| Formula | System | Theory | Remark | Maximum recoil energy E$_r$,max of Si slab atoms [eV] | Maximum recoil energy E$_r$,max of N slab atoms [eV] | Maximum recoil energy E$_r$,max of H slab atoms [eV] | Maximum recoil energy E$_r$,max of F slab atoms [eV] |
|---|---|---|---|---|---|---|---|
| F-exchanged β-Si$_3$N$_4$(0001) (6.0 NH$_2$ and 6.0 NH per nm², 4.0 NH$_2$→F exchanges per nm²) | one impact of a neutral 25 eV Ar atom, incident along the normal, aimed at a point 0.1 Å from the highest Si atom, on a line that passes 0.54 Å from H 0.8 Å above the top and 0.95 Å from N at the top, slab at 0 K | r²SCAN molecular dynamics | the total energy wasn't well conserved; one trajectory, not a mean | 1.54 | 5.70 | 2.77 | 0.40 |